First-principles data

According to PBEsol on HSE06 geometries, nitrogen incorporated on the oxygen sublattice (N_O) in indium gallium zinc oxide [P2/m] (Ga and Zn ordered in rows, charge +1, spin 1, on the O site with 2 Ga and 2 Zn at a mean 1.99 Å, about Cs symmetry, nucleus: In with 6 O at 2.15 to 2.25 Å, 3.12 Å from the atom with the most spin) (remark: this charge is never the stable one) has a quadrupole coupling eQVzz/h of ¹¹⁵In of 188 MHz and a net spin on the atom (in its Voronoi cell) of -0.002 electrons.

According to r2SCAN on HSE06 geometries, magnesium incorporated on the indium sublattice (Mg_In) in bixbyite diindium trioxide [Ia-3] (charge +1, spin 1, on the In site with 6 O at a mean 2.19 Å, about C1 symmetry, nucleus: In with 6 O at 2.13 to 2.20 Å, 2.2 Å from the atom with the most spin) (remark: a lower, rearranged state exists) has a quadrupole coupling eQVzz/h of ¹¹⁵In of -89.3 MHz and a net spin on the atom (in its Voronoi cell) of -0.009 electrons.